Simulation summary

monoclinic Mn6InGa3Al2 in Cm | r²SCAN | average nearest-neighbor distance around Ga (CN = 12) 2.743 Å | average nearest-neighbor distance around In (CN = 12) 2.780 Å
orthorhombic Y3AuZn2Al2Ga in Amm2 | r²SCAN | average nearest-neighbor distance around Ga (CN = 12) 3.044 Å
orthorhombic MgCd3Ga5 in Fmm2 | GGA-PBEsol | average nearest-neighbor distance around Ga (CN = 12) 2.997 Å
triclinic Pd8CdGa3 in P1 | r²SCAN | average nearest-neighbor distance around Ga (CN = 12) 2.822 Å